DFT results

RuTi in Pm-3m, Ni migration by the vacancy mechanism, on Ti's site, paired with a vacancy of Ti
functional: r2SCAN
remark: not checked against measurements; an upper bound; activation energies built on it missed their lab check
barrier to long-range 3D migration: 2.67 eV
highest transition-state energy among the impurity hops, referenced to the ground-state impurity–vacancy complex: 2.16 eV

divanadium nitride (V2N) in P-31m, vacancy-assisted hafnium migration, on V's site, paired with a vacancy of V
functional: optB86b-vdW on r²SCAN geometries
remark: not checked against measurements; activation energies built on it missed their lab check
barrier to long-range 3D migration: 2.58 eV
highest transition-state energy among the impurity hops, referenced to the ground-state impurity–vacancy complex: 1.95 eV

Al3Hf in I4/mmm, hafnium self-interstitial (Hf_{i}), D022 structure
functional: PBEsol
remark: the same calculation in r2SCAN missed its lab check on diffusion in compounds; its lowest form is Hf on Al's site plus Al interstitial; a lower path may exist
in-plane migration energy E_m (⊥ c): 1.57 eV
sum of defect formation energy and basal-plane migration barrier, stoichiometric crystal at 300 °C: 3.62 eV
E_m (⊥ c) from the lowest metastable minimum on the path: 0.79 eV
migration energy E_m (∥ c): 2.65 eV
activation enthalpy for diffusion parallel to c, ΔH_f + ΔH_m, at stoichiometry and 300 °C: 4.70 eV
migration barrier along the c axis relative to the lowest metastable state on the path: 2.55 eV

molybdenum monocarbide (MoC) in P-6m2, interstitial beryllium diffusion
functional: RPBE on r²SCAN geometries
remark: not checked against measurements
migration energy in the (001) plane: 4.26 eV
upper-bound activation energy for migration in three dimensions: 5.79 eV
solution energy at the highest saddle point, relative to bulk Be: 4.71 eV

nickel disilicide (NiSi2) in Fm-3m, interstitial rhodium diffusion
functional: PBEsol on r²SCAN geometries
remark: not checked against measurements
barrier to long-range 3D migration: 2.71 eV
solution energy at the highest saddle point, relative to bulk Rh: 2.74 eV

Ti2AlN in P63/mmc, vacancy-assisted rhodium migration, on Al's site, paired with a vacancy of Al
functional: PBEsol on r²SCAN geometries
remark: not checked against measurements; activation energies built on it missed their lab check
migration energy in the (001) plane: 0.85 eV
highest transition-state energy among the impurity hops, referenced to the ground-state impurity–vacancy complex: 0.74 eV

tantalum diboride (TaB2) in P6/mmm, interstitial niobium diffusion
functional: r2SCAN
remark: not checked against measurements; the ideal crystal is unstable in this method
migration energy in the (001) plane: 1.37 eV
upper-bound activation energy for migration in three dimensions: 2.50 eV
solution energy at the highest saddle point, relative to bulk Nb: 12.43 eV
ΔE (true interstitial − most stable form, on a host atom's site): 0.09 eV
migration barrier for purely interstitial diffusion, without occupying a host lattice site: 2.41 eV

diffusion of the interstitial O along the coincidence interface of tetragonal MoSi2(110) with two sheets of graphene, matched at 4:13 surface cells, rotated by 13.9°, graphene strained by 2.1% and 1.8%
functional: rev-vdW-DF2
remark: the same calculation in r2SCAN missed its lab check; an idealized interface
migration barrier along [-111]: 0.43 eV
in-plane migration barrier perpendicular to [-111]: 0.43 eV
migration barrier along the easiest direction, referenced to bulk: -0.42 eV
migration barrier in the easiest direction minus the bulk's, plus the segregation energy: -4.28 eV

niobium nitride (NbN) in P-6m2, interstitial sodium diffusion
functional: RPBE on r²SCAN geometries
remark: not checked against measurements
migration energy along [001]: 2.04 eV
barrier to long-range 3D migration: 2.49 eV
solution energy at the highest saddle point, relative to bulk Na: 12.06 eV

diffusion of the pair of substitutional Ag and a vacancy on Al sites along the Σ5 (310)[001] symmetric tilt grain boundary in CsCl-type IrAl
functional: r2SCAN
remark: not checked against measurements; a path might leave an antisite behind
migration barrier along [1-30]: 5.21 eV
migration barrier along the easiest direction, referenced to bulk: -1.55 eV
migration barrier in the easiest direction minus the bulk's, plus the segregation energy: -2.03 eV

hafnium diboride (HfB2) in P6/mmm, interstitial tungsten diffusion
functional: r2SCAN
remark: not checked against measurements; a lower path may be missing
migration energy in the (001) plane: 2.42 eV
upper-bound activation energy for migration in three dimensions: 2.76 eV
migration barrier for purely interstitial diffusion, without occupying a host lattice site: 2.05 eV

hafnium carbide (HfC) in Fm-3m, vacancy-assisted lanthanum migration, on Hf's site, paired with a vacancy of Hf
functional: PBEsol on r²SCAN geometries
remark: not checked against measurements; an upper bound; a lower path may be missing; activation energies built on it missed their lab check
barrier to long-range 3D migration: 5.04 eV
highest transition-state energy among the impurity hops, referenced to the ground-state impurity–vacancy complex: 5.04 eV